r2SCAN run on Co atom replacing Mo at the coincident-lattice interface between tetragonal MoSi2(110) and the Si-terminated (111) face of 3C-SiC, substituting for Mo 1.2 Å from the interface plane, one solute atom per 0.71 nm², matched at 4:9 surface cells, rotated by 0.1°, SiC strained by -2% and -2.3% (remark: not checked against measurements; an idealized interface, with no sites tried inside the SiC) finished: segregation energy relative to a substitutional site in bulk MoSi2 (negative = favorable segregation) = -1.86 eV
r2SCAN run on W occupying Si sites at the coincidence-lattice interface of tetragonal MoSi2(110) against Ti-terminated TiN(111), substituting on the most compressed Si site, one solute atom per 0.71 nm², matched at 4:9 surface cells, rotated by 0.1°, TiN strained by 0.9% and 0.6% (remark: not checked against measurements; an idealized interface, with no sites tried inside the TiN) finished: segregation energy relative to a substitutional site in bulk MoSi2 (negative = favorable segregation) = -0.71 eV